The reaction N-[C2H6ClSi]* + Hf(NMe2)4 → N-Hf(NMe2)3* + [C2H6ClSi]NMe2 (Hf(NMe2)4 = tetrakis(dimethylamido)hafnium) at a full inhibitor layer of dichlorodimethylsilane (bound by SiMe2Cl2 + H* → SiC2H6Cl* + HCl; 2.6 per nm²), less one molecule per cell, on amorphous Si3N4 with 4.3 NH2 and 4.3 NH per nm² (1.16 nm² cell, gas at 10 Pa) was studied in transition-state theory on optB88-vdW//r²SCAN+rVV10 (remark: not checked against measurements; a higher saddle may lie on the way; an unconfirmed saddle; its edge-sharing tetrahedra may be unusually reactive; one patch of a glass that a learned potential made; the slab has a lower form; with estimated vibrations), where its log10(k/s⁻¹) from the adsorbed state at 250 °C equals -20.0. Within transition-state theory on optB88-vdW//r²SCAN+rVV10, the reaction [C6H6N]* + Hf(OtBu)4 → OtBu* + [C6H6N]Hf(OtBu)3 (Hf(OtBu)4 = tetrakis(tert-butoxo)hafnium) at a full inhibitor layer of aniline (bound by aniline → C6H6N* + ½ H2; 5.4 per nm²), less one molecule per cell, on clean Cu(111) (1.48 nm² cell, gas at 10 Pa) (remark: not checked against measurements; a higher saddle may lie on the way; a surface atom is drawn up, over an unknown barrier; an inhibitor lifts off the surface, over an unknown barrier; an unconfirmed saddle; with estimated vibrations) is found to have a log10(k/s⁻¹) from the adsorbed state at 250 °C of -10.7. The reaction O-H* + WCl5 → O-WCl4* + HCl at a full inhibitor layer of bis(dimethylamino)dimethylsilane (bound by SiMe2(NMe2)2 + H* → SiC4H12N* + C2H7N; 1.8 per nm²) on amorphous Al2O3 with 7.2 OH per nm² (1.11 nm² cell, gas at 10 Pa) was studied in transition-state theory on HSE06-D3(BJ)//r²SCAN+rVV10 (remark: not checked against measurements; from a constrained structure, not a true saddle; one patch of a glass that a learned potential made; the slab has a lower form; the top may be a constrained point on the way into the layer; with estimated vibrations), where its log10(k/s⁻¹) from the adsorbed state at 400 °C equals 9.4. The reaction [CH3O3S]* + Ru(EtCp)2 → EtCp* + [CH3O3S]Ru(EtCp) (Ru(EtCp)2 = bis(ethylcyclopentadienyl)ruthenium) at a full inhibitor layer of methanesulfonic acid (bound by MeSO3H + OH* → CH3SO3* + H2O; 3.4 per nm²) on amorphous SiO2 with 4.1 OH/nm² (1.45 nm² cell, gas at 10 Pa) was studied in transition-state theory on rev-vdW-DF2//r²SCAN+rVV10 (remark: not checked against measurements; from a constrained structure, not a true saddle; one patch of a glass that a learned potential made; the constraint may raise the top; the slab has a lower form; with estimated vibrations), where its log10(k/s⁻¹) from the adsorbed state at 250 °C equals -24.4. Within transition-state theory on rev-vdW-DF2//r²SCAN+rVV10, the reaction RuCpEt(CO)2 → Ru(C5H5)Et(CO)* + CO* (RuCpEt(CO)2 = dicarbonyl(cyclopentadienyl)(ethyl)ruthenium) at a full inhibitor layer of aniline (bound by aniline → C6H6N* + ½ H2; 1.9 per nm²) on clean Ru(0001) (1.57 nm² cell, gas at 10 Pa) (remark: not checked against measurements; the inhibitors move aside, over an unknown barrier; with estimated vibrations) is found to have a log10(k/s⁻¹) from the adsorbed state at 250 °C of 12.2. Within transition-state theory on optB88-vdW//r²SCAN+rVV10, the reaction [C4H4N]* + Hf(NMe2)4 → NMe2* + [C4H4N]Hf(NMe2)3 (Hf(NMe2)4 = tetrakis(dimethylamido)hafnium) at a full inhibitor layer of pyrrole (bound by pyrrole + OH* → C4H4N* + H2O; 3.3 per nm²) on amorphous HfO2 with 6.7 OH/nm² (1.19 nm² cell, gas at 10 Pa) (remark: not checked against measurements; from a constrained structure, not a true saddle; one patch of a glass that a learned potential made; the constraint may raise the top; with estimated vibrations) is found to have a log10(k/s⁻¹) from the adsorbed state at 250 °C of -7.0. Within transition-state theory on HSE06-D3(BJ)//r²SCAN+rVV10, the reaction MoCl5 → MoCl4* + Cl* at a full inhibitor layer of acetic acid (bound by AcOH + OH* → C2H3O2* + H2O; 3.9 per nm²) on amorphous Ta2O5 with 4.7 OH/nm² (1.27 nm² cell, gas at 10 Pa) (remark: not checked against measurements; a lower path may exist; from a constrained structure, not a true saddle; one patch of a glass that a learned potential made; the reference layer relaxed to a lower form; the slab has a lower form; the top may be a constrained point on the way into the layer; with estimated vibrations) is found to have a log10(k/s⁻¹) from the adsorbed state at 400 °C of 2.3. The reaction [C5H4N]* + MoCl5 → Cl* + [C5H4N]MoCl4* at a full inhibitor layer of pyridine (bound by pyridine → C5H4N* + ½ H2; 4.5 per nm²) on bare TiN(100) (1.78 nm² cell, gas at 10 Pa) was studied in transition-state theory on optB88-vdW//r²SCAN+rVV10 (remark: not checked against measurements; a structure isn't fully relaxed; each molecule is taken to wait as the bound ion; from a constrained structure, not a true saddle; its electronic state is in doubt; the adsorbed precursor is ionized, so this holds only at about one per cell; with estimated vibrations), where its log10(k/s⁻¹) from the adsorbed state at 400 °C equals -18.3. Within transition-state theory on rev-vdW-DF2//r²SCAN+rVV10, the reaction [C2H3O2]* + Hf(NEtMe)4 → NEtMe* + [C2H3O2]Hf(NEtMe)3* (Hf(NEtMe)4 = tetrakis(ethylmethylamido)hafnium) at a full inhibitor layer of acetic acid (bound by AcOH → C2H3O2* + ½ H2; 7.4 per nm²), less one molecule per cell, on clean W(110) (1.48 nm² cell, gas at 10 Pa) (remark: not checked against measurements; from a constrained structure, not a true saddle; with estimated vibrations) is found to have a log10(k/s⁻¹) from the adsorbed state at 250 °C of -33.2. Within transition-state theory on rev-vdW-DF2//r²SCAN+rVV10, the reaction C6H11* + H2 → C6H12 + H* at a full inhibitor layer of 3-hexyne (bound by hexyne + H* → C6H11*; 2.8 per nm²) on Cu2O(100) with 5.6×10¹⁴ cm⁻² bridging OH (copper native oxide model) (1.43 nm² cell, gas at 10 Pa) (remark: r2SCAN+rVV10 missed its lab check on layers' densities and losses; a spin crossing wasn't calculated; with estimated vibrations) is found to have a log10(k/s⁻¹) from the adsorbed state at 250 °C of -6.7. Within transition-state theory on HSE06-D3(BJ)//r²SCAN+rVV10, the reaction Cl* + MoO2Cl2 → MoO2Cl3* (bound by one of its O in the place of that Cl) on Si(100)-(2×1) with two Cl per dimer, one on each dimer atom (1.18 nm² cell, gas at 10 Pa) (remark: r2SCAN+rVV10 missed its lab check on sticking probabilities; with estimated vibrations) is found to have a log10(k/s⁻¹) from the adsorbed state at 250 °C of 5.5.